First-principles data

a (20-1)-oriented SnCl4 surface (space group P21/c, No. 14) was studied in r2SCAN+rVV10, where its surface energy γ equals 0.11 J/m2.
a (110)-oriented ordered Ge0.5Si0.5 surface (space group Pnma, No. 62) was studied in r2SCAN+rVV10, where its surface energy γ equals 1.52 J/m2.
The (211) surface of Zr2VSi2 (space group P4/mbm) was studied in r²SCAN, where its surface energy γ equals 1.97 J/m2.
Within r²SCAN, a (001)-oriented NbTaN3 surface (space group Pmmn, No. 59) is found to have a surface energy γ of 1.46 J/m2.
a (101)-oriented Ga6Ag5O12 surface (space group Pmmn, No. 59) was studied in r²SCAN, where its surface energy γ equals 1.01 J/m2.
a (01-12)-oriented 3R-GaAgO2 surface was studied in r²SCAN, where its surface energy γ equals 0.82 J/m2.
Within r2SCAN+U, a (100)-oriented Al2NiBe2GeO8 surface (space group Pmc21, No. 26) is found to have a surface energy γ of 1.58 J/m2.
Within r²SCAN, a (110)-oriented Cu2Na4Te2S surface (space group Cmcm, No. 63) is found to have a surface energy γ of 0.13 J/m2.
Within r²SCAN, a (001)-oriented Nb surface is found to have a surface energy γ of 2.42 J/m2. In experiments on Nb (Im-3m), the mean surface energy is 2.21 J/m² (at melting point, in vacuum, zero creep).
Within r²SCAN, the (001) surface of BaNb2O3 (space group I4/mmm) is found to have a surface energy γ of 0.50 J/m2.
Within r2SCAN+rVV10, a (100)-oriented AgNaF4 surface (space group I4/mcm, No. 140) is found to have a surface energy γ of 0.42 J/m2.
a (110)-oriented Ga3Mg2Ag2NaS8 surface (space group P-4, No. 81) was studied in r²SCAN, where its surface energy γ equals 0.51 J/m2.
Within r²SCAN, a (111)-oriented ZnMo3 surface (space group Pm-3n, No. 223) is found to have a surface energy γ of 2.89 J/m2.
a (10-11)-oriented Re4Al5Zn3O11N5 surface (space group R3m, No. 160) was studied in r²SCAN (remark: may be polar), where its surface energy γ equals 1.94 J/m2.
Within r²SCAN, a (150)-oriented NiZrB2 surface (space group Cmcm, No. 63) (spin-unpolarized) is found to have a surface energy γ of 2.62 J/m2.
a (11-23)-oriented V3AlO6 surface (space group R-3, No. 148) was studied in r²SCAN (remark: may be polar), where its surface energy γ equals 1.43 J/m2.
The (10-14) surface of LiNdSe2 (space group R-3m) was studied in r2SCAN+rVV10, where its surface energy γ equals 0.54 J/m2.
a (111)-oriented Ta7ThLa7SiO32 surface (space group P1, No. 1) was studied in GGA-PBEsol, where its surface energy γ equals 1.01 J/m2.
a (211)-oriented gamma-Mg2GeO4 surface was studied in r²SCAN, where its surface energy γ equals 1.90 J/m2.
a (110)-oriented MnW2B4 surface (space group Immm, No. 71) was studied in r²SCAN, where its surface energy γ equals 2.13 J/m2.
Within r²SCAN, a (0001)-oriented B10O9N4 surface (space group P-6, No. 174) is found to have a surface energy γ of 0.04 J/m2.
Within r²SCAN, a (134)-oriented VNb11B23H surface (space group Cm, No. 8) is found to have a surface energy γ of 1.98 J/m2.
Within r²SCAN, a (301)-oriented Ti4Pd3SrO12 surface (space group Im-3, No. 204) (remark: may be polar) is found to have a surface energy γ of 1.19 J/m2.
a (10-10)-oriented Sn3Hg2IrNa3 surface (space group P-62m, No. 189) was studied in r²SCAN, where its surface energy γ equals 0.49 J/m2.
a (100)-oriented Zn2GeTe4 surface (space group I-42m, No. 121) was studied in r2SCAN+rVV10, where its surface energy γ equals 0.45 J/m2.
a (0001)-oriented Re2CaO8 surface (space group P-3m1, No. 164) was studied in r²SCAN, where its surface energy γ equals 0.09 J/m2.
a (11-2)-oriented ZrGe7O16 surface (space group C2, No. 5) was studied in GGA-PBEsol, where its surface energy γ equals 0.83 J/m2.
Within r²SCAN, a (113)-oriented Zn2CuNi12V surface (space group P4/mmm, No. 123) is found to have a surface energy γ of 2.24 J/m2.
a (001)-oriented orthorhombic AgNO3 surface was studied in r2SCAN+rVV10, where its surface energy γ equals 0.39 J/m2.
Within r²SCAN, a (10-1)-oriented TiGeSi10N16 surface (space group Pm, No. 6) is found to have a surface energy γ of 2.00 J/m2.
a (041)-oriented BiSn2Sr surface (space group Cmcm, No. 63) was studied in r2SCAN+rVV10, where its surface energy γ equals 0.49 J/m2.
a (10-10)-oriented Pt7OsRu8VSc15 surface (space group R3m, No. 160) was studied in r²SCAN, where its surface energy γ equals 2.10 J/m2.